Co2NiSi6(1 0 0) slab (I4/mmm), 3.8 Å thick; r²SCAN; electron work function: 4.80 eV
AuAg3(11-20) slab (R-3m), 5.7 Å thick; BLYP; electron work function: 3.87 eV
SnGe(0001) slab (R-3m), 7.2 Å slab, dangling bonds saturated with H; PBEsol (remark: doubtful); electron work function: 4.63 eV
LiIr(11-20) slab (P-6m2), 5.3 Å thick; LDA; electron work function: 3.87 eV